calcium metatantalate (C2/m, monoclinic); vdW-DF-C09 (remark: doubtful); directionally averaged hole effective mass (harmonic mean): 1.425 m₀
Rb2SnPo2 (Ibam, orthorhombic); DFT-PBEsol; directionally averaged hole effective mass (harmonic mean): 1.104 m₀
Ba2SeH2 (I4/mmm, tetragonal); SCAN (remark: doubtful); directionally averaged hole effective mass (harmonic mean): 2.493 m₀
CuBSSe (Cc, monoclinic); mBJ; directionally averaged hole effective mass (harmonic mean): 0.632 m₀; 50th-percentile optical transition energy: 6.080 eV
Ba2La2S5 (Ima2, orthorhombic); DFT-PBEsol; directionally averaged hole effective mass (harmonic mean): 0.698 m₀
CaGeO3 wollastonite (P-1), +1.6% biaxial strain in the (001) plane; DFT-PBEsol (remark: doubtful); directionally averaged hole effective mass (harmonic mean): 5.071 m₀
post-perovskite magnesium metagermanate, biaxially strained by +1% in the (001) plane; DFT-PBEsol (remark: doubtful); directionally averaged hole effective mass (harmonic mean): 1.678 m₀
CH7P7O4 (Pc, monoclinic), biaxially strained by -1% in the (100) plane; HISS (remark: doubtful); directionally averaged hole effective mass (harmonic mean): 1.496 m₀
barium titanium selenide (P3m1, trigonal), same cell size and shape as BaTiS3; LAK; directionally averaged hole effective mass (harmonic mean): 0.929 m₀
Pb3Cd2S5 (C2/m); DFT-PBEsol; directionally averaged hole effective mass (harmonic mean): 0.256 m₀
zirconium(IV) oxide (P4_2/nmc, tetragonal), [001], [110] shear strain component = +0.75%; DFT-PBEsol (remark: doubtful); directionally averaged hole effective mass (harmonic mean): 1.554 m₀
RhC6N6H3 (P-31m); DFT-r2SCAN (remark: doubtful); directionally averaged hole effective mass (harmonic mean): 2.840 m₀
3R-silver indium oxide; DFT-HSE06 (remark: doubtful); directionally averaged hole effective mass (harmonic mean): 1.292 m₀
Ge3Si3N8 (C2); DFT-r2SCAN (remark: doubtful); directionally averaged hole effective mass (harmonic mean): 1.446 m₀
Sr3NbN3 (Cmcm); vdW-DF-cx (remark: doubtful); directionally averaged hole effective mass (harmonic mean): 1.336 m₀
BaSr2AlO4F (I4/mcm), -1.6% biaxial strain in the (110) plane; r2SCAN+D3(BJ)-ATM; directionally averaged hole effective mass (harmonic mean): 1.823 m₀; energy relative to the unstrained structure: 5.169 meV per atom; mean in-plane stress (negative in compression): -3.609 GPa
Pb3STeSe (C2/m, monoclinic), +2.4% (100) biaxial strain, out-of-plane dimension fixed; r2SCAN+rVV10 (remark: doubtful); directionally averaged hole effective mass (harmonic mean): 0.158 m₀
elemental sulfur (C2/c, monoclinic); rev-vdW-DF2; directionally averaged hole effective mass (harmonic mean): 1.902 m₀
C10H22Cl4Se2Sn (C2/c), at 2 GPa; rVV10 (remark: doubtful); directionally averaged hole effective mass (harmonic mean): 4.444 m₀
C8H8Br4 (P21/c), at 0.5 GPa; r2SCAN+D3(BJ); directionally averaged hole effective mass (harmonic mean): 1.416 m₀
monoclinic benzene (C6H6) (P21/c), +3% biaxial strain in the (001) plane, other dimensions held; optB88-vdW (remark: doubtful); directionally averaged hole effective mass (harmonic mean): 3.107 m₀
β-KrF2 (P42/mnm); MGGAC; directionally averaged hole effective mass (harmonic mean): 2.622 m₀
TlYbF3 (Pm-3m); HLE17 (remark: doubtful); directionally averaged hole effective mass (harmonic mean): 1.566 m₀
C16F8I2 (P2_1/c, monoclinic), under 4 GPa pressure; r2SCAN+D3(BJ)-ATM; directionally averaged hole effective mass (harmonic mean): 2.036 m₀
Ga2B2N3As (Imm2); r2SCAN+rVV10; directionally averaged hole effective mass (harmonic mean): 0.589 m₀
lithium bromide (P6_3mc, hexagonal), under 3 GPa pressure; GLLB-SC; directionally averaged hole effective mass (harmonic mean): 1.049 m₀
Zn4ScAlO7 (P6_3/mmc, hexagonal); DFT-PBEsol; directionally averaged hole effective mass (harmonic mean): 1.178 m₀
Sb4TeSe3Cl4 (P3m1, trigonal), biaxially strained by -1.6% in the (0001) plane; rVV10; directionally averaged hole effective mass (harmonic mean): 0.730 m₀; energy relative to the unstrained structure: 2.918 meV per atom; mean in-plane stress (negative in compression): -1.018 GPa
Ba4Ti3O10 (I4/mmm); DFT-PBEsol; directionally averaged hole effective mass (harmonic mean): 1.619 m₀
SrTaH7 (P2_1/m, monoclinic), under 3 GPa pressure; LMBJ; directionally averaged hole effective mass (harmonic mean): 2.795 m₀
LaAuO2 (P2/c, monoclinic); DFT-r2SCAN; directionally averaged hole effective mass (harmonic mean): 0.479 m₀
C4O2Te4 (P2_1/c, monoclinic); SCAN; directionally averaged hole effective mass (harmonic mean): 1.317 m₀